Formula, Symmetry, Functional, Remark, Enthalpy of mixing ΔH_mix from the Pm end members CdZn3Te4 and CdMg3Te4 [meV/atom]
CdMg2ZnTe4, Pm, HSE06, doubtful: it includes the strain energy of another functional's geometry, 8.188